[r2SCAN+U+rVV10] Rb3W2Cl9 in No. 194: avg. Bader vol. (Rb) = 27.6 Å3, avg. Bader vol. (W) = 14.3 Å3, avg. Bader vol. (Cl) = 29.6 Å3
[r²SCAN] LiTl2Pu3O12 in No. 166: calculated bandgap = 1.08 eV